First-principles data

With ωB97X-D3(BJ), we obtain for gaseous Zr(OEt)2 (name: diethoxozirconium) (remark: a ground state's spin is unsure) an E_ZPE of 3.835 eV. Calculations on gaseous Fe(C4H6)(CO)⁺ (quartet, cation of: (butadiene)(carbonyl)iron) with ωB97X-D3(BJ) yield an E_ZPE of 2.588 eV. Calculations on gaseous Mg(CF3)2 (name: bis(trifluoromethyl)magnesium) with ωB97X-D3(BJ) yield an E_ZPE of 0.698 eV. With ωB97X-D3(BJ), we obtain for gaseous BMe2(O2CH)⁻ (doublet, anion of: (formato)dimethylborane) (remark: the ion is at best metastable) an E_ZPE of 2.706 eV. With ωB97X-D3(BJ), we obtain for gaseous AlH2Ph⁻ (doublet, anion of: dihydrido(phenyl)aluminium) an E_ZPE of 2.782 eV. With ωB97X-D3(BJ), we obtain for gaseous SnMe3(GeH3) (name: (germyl)trimethyltin) an E_ZPE of 3.595 eV. Calculations on gaseous SiFCl2 (name: dichlorofluorosilyl radical) with ωB97X-D3(BJ) yield an E_ZPE of 0.169 eV. With ωB97X-D3(BJ), we obtain for gaseous Co(CO)2(NO)⁻ (doublet, anion of: dicarbonyl(nitrosyl)cobalt) an E_ZPE of 0.616 eV, a lowest harmonic vibrational frequency of 57 1/cm and a maximum harmonic vibrational wavenumber of 2026 1/cm. With ωB97X-D3(BJ), we obtain for gaseous MoO2(Me-amd)2⁻ (doublet, rearranged, anion of: bis(N,N'-dimethylacetamidinato)dioxomolybdenum) an E_ZPE of 7.339 eV. Calculations on gaseous RuI2(CO)4⁺ (doublet, rearranged, cation of: tetracarbonyldiiodoruthenium) with ωB97X-D3(BJ) yield an E_ZPE of 0.990 eV. Calculations on gaseous WOCl4(NCMe) (name: (acetonitrile)tetrachlorooxotungsten) with ωB97X-D3(BJ) yield an E_ZPE of 1.536 eV. With ωB97X-D3(BJ), we obtain for gaseous AuMe(CO)⁺ (doublet, cation of: carbonyl(methyl)gold) an E_ZPE of 1.117 eV, a lowest harmonic vibrational frequency of 80 1/cm and a maximum harmonic vibrational wavenumber of 3206 1/cm. Calculations on gaseous LaOF (name: fluorooxolanthanum) with ωB97X-D3(BJ) yield an E_ZPE of 0.090 eV. With ωB97X-D3(BJ), we obtain for gaseous ZnH(NEtMe)⁻ (doublet, anion of: (ethylmethylamido)hydridozinc) (remark: the ion is at best metastable) an E_ZPE of 3.092 eV. With ωB97X-D3(BJ), we obtain for gaseous Te(vinyl)Cl⁺ (doublet, cation of: chloro(vinyl)tellurium) an E_ZPE of 1.184 eV, a lowest harmonic vibrational frequency of 127 1/cm and a maximum harmonic vibrational wavenumber of 3270 1/cm. Calculations on gaseous N(OH) (name: hydroxonitrogen) with ωB97X-D3(BJ) yield an E_ZPE of 0.380 eV. Calculations on gaseous BF2Br (name: bromodifluoroborane) with ωB97X-D3(BJ) yield an E_ZPE of 0.281 eV. Calculations on gaseous Sn(tBu)(NMe2)3⁺ (doublet, cation of: (tert-butyl)tris(dimethylamido)tin) with ωB97X-D3(BJ) yield an E_ZPE of 10.015 eV. With ωB97X-D3(BJ), we obtain for gaseous Ir(thd) (name: (2,2,6,6-tetramethyl-3,5-heptanedionato)iridium) an E_ZPE of 7.761 eV. With ωB97X-D3(BJ), we obtain for gaseous TaOI⁻ (doublet, anion of: iodooxotantalum) an E_ZPE of 0.076 eV. Calculations on gaseous Si(vinyl)2⁺ (doublet, cation of: divinylsilicon) with ωB97X-D3(BJ) yield an E_ZPE of 2.327 eV. With ωB97X-D3(BJ), we obtain for gaseous GeFBr3 (name: tribromofluorogermane) an E_ZPE of 0.151 eV, a lowest harmonic vibrational frequency of 88 1/cm and a maximum harmonic vibrational wavenumber of 734 1/cm. With ωB97X-D3(BJ), we obtain for gaseous MoOS2 (name: oxodisulfidomolybdenum) an E_ZPE of 0.180 eV. Calculations on gaseous InMeBr (name: bromo(methyl)indium) with ωB97X-D3(BJ) yield an E_ZPE of 0.970 eV, a lowest harmonic vibrational frequency of 39 1/cm and a maximum harmonic vibrational wavenumber of 3198 1/cm.